We ran PBEsol+SOC on Nb5Fe (P4/mmm, no. 123) (-0.8% equibiaxial strain in (001)) and found that its theoretical Eg is 0.00 eV.
We ran r²SCAN on In2Al2N3P (Cm) (remark: without LO-TO splitting) and found that its maximum zone-center phonon frequency (no LO-TO splitting) is 686 cm-1.
We ran PBEsol on NaMg2AlS4 (I-42m) (+2.4% biaxial strain in the (100) plane) (remark: without LO-TO splitting) and found that its maximum zone-center phonon frequency (no LO-TO splitting) is 430 cm-1.
When MgO2 (Pa-3) (-0.5% biaxial strain in the (001) plane) is calculated with PBEsol, the static dielectric constant κ is 6.4.
When FeCN2 (R-3m, no. 166) is calculated with r²SCAN, the calculated density is 3.886 g cm⁻³, the nearest-neighbor distance averaged over all atoms is 1.460 Å, the a-axis lattice constant is 3.145 Å, the c-axis lattice parameter is 14.35 Å and the ⟨dNN⟩ (Fe site, 6-fold coordination) is 2.157 Å.
We ran r²SCAN on Mg5ZnO6 (P4/mmm) (+3% biaxial strain in the (001) plane) and found that its lattice thermal conductivity (κxx + κyy + κzz)/3 at room temperature is 14.90 W/(m K), its lattice thermal conductivity κ⊥ (normal to c) at room temperature is 16.44 W/(m K), its lattice thermal conductivity parallel to c (300 K) is 11.83 W/(m K) and its average lattice thermal conductivity of the isotopically pure crystal at room temperature is 15.28 W/(m K).
We ran r²SCAN on CdSiN2 (I-42d, no. 122) (at a pressure of 20 GPa) (remark: without LO-TO splitting) and found that its maximum zone-center phonon frequency (no LO-TO splitting) is 1011 cm-1.
When Cu3Al5 (Amm2, no. 38) is calculated with BEEF-vdW, the average DOS within approximately ±0.2 eV of the Fermi level is 0.330 states/eV per atom.
When HgPbF6 (R-3) is calculated with PBEsol+D3, the wavenumber of the lowest-lying optical phonon at the Brillouin zone centre (negative if imaginary) is 49.64 cm-1.
When ZrNi2Si2 (I4/mmm) is calculated with PBEsol+DMFT, the largest screened d-shell local moment in the paramagnetic phase is 0.055 μB, the max. d-shell μ_inst is 0.966 μB and the quasi-particle mass in units of the bare band mass is 1.142.
We ran PBEsol on LiZn2AlS4 (I-42m) and found that its average volume per atom is 19.3 A^3/atom.
When CaLaPdZn2 (Imm2) (+2.4% biaxial strain in the (100) plane) is calculated with r²SCAN+SOC, the average DOS within approximately ±0.2 eV of the Fermi level is 0.674 states/eV per atom, the strain-induced change in total energy is 7.403 meV/atom and the average of the two in-plane principal stresses (tension taken as positive) is 2.053 GPa.
When Mg3CuZn2 (P4/mmm) is calculated with HSE12+SOC, the average DOS within approximately ±0.2 eV of the Fermi level is 0.258 states/eV per atom.
We ran HSE06 on SrCaTi2SnO8 (Cm, no. 8) and found that its theoretical Eg is 4.67 eV.
When MgAg2SiS4 (I-42m) (on the lattice of MgAg2GeS4) is calculated with HSE06, the theoretical Eg is 2.53 eV.
When Zn2PbSeS3 (Cm) is calculated with PBEsol, the bulk modulus is 35 GPa.